α-quartz SiO2(0001) with 9.7 F per nm², surface Si atom (bonded to 2 F and 2 O; 1.3 Å below the surface's top heavy atom; one of 7 alike); r2SCAN ΔSCF on r2SCAN+rVV10 geometries (remark: its lab check passed, but had no case like this); Si 2p3/2 binding energy (referenced to the vacuum level, calibrated to one measured line): 110.36 eV; Si 2p3/2 relative binding energy (substrate line set to zero): 0.68 eV; Si 2p3/2 CLS in the initial-state approximation, relative to the substrate peak: 0.13 eV; screening component of the substrate-referenced silicon 2p3/2 binding-energy shift: 0.55 eV
silicon (100) surface in the 2×1 reconstruction with one hydrogen atom bonded to each dimer atom, surface Si atom (bonded to 3 Si, and to Ti of the adsorbate; 0.2 Å above the adsorbate-free surface's top heavy atom) beside the adsorbed product of the step Si-H* + Ti(NMe2)4 → Si-Ti(NMe2)3* + HNMe2, coverage 0.85 per nm²; r2SCAN ΔSCF on r2SCAN+rVV10 geometries (remark: its lab check passed, but had no case like this; the product may have lower forms); Si 2p3/2 core-level binding energy (CLBE, from the surface's pre-adsorption vacuum level, aligned to one measured peak): 103.48 eV; Si 2p3/2 relative binding energy (substrate line set to zero): -0.36 eV; Si 2p3/2 CLS in the initial-state approximation, relative to the substrate peak: -0.38 eV; screening component of the substrate-referenced silicon 2p3/2 binding-energy shift: 0.02 eV